formula; symmetry; method; result
Rh2Pd3Bi4; No. 12; r2SCAN+rVV10; computed band gap 0.0 eV
Nb5Ge3; I4/mcm; r²SCAN; magnetic moment 0.0 μB/atom
CuHf2O5; No. 63; the learned potential PET-MAD, at its own relaxed structure and not DFT's; "volume in a learned potential, at its own relaxed structure 13.42 Å³ per atom; formation energy in a learned potential, at its own relaxed structures -2.851 eV per atom; energy above rivals in a learned potential, at its own relaxed structures 185 meV per atom"
NiCuAuSe; No. 6; r2SCAN+rVV10; magnetic moment 0.0 μB/atom
LaFe4Si2; P4/nmm; r²SCAN; formation energy -0.3 eV/atom
In2WN4; No. 62; r²SCAN; magnetic moment 0.0 μB/atom
AgBi2SbO6; R-3m; r2SCAN+rVV10; volume 17 Å³/atom
CoMn2O5; No. 9; r2SCAN+U; formation energy -1.7 eV/atom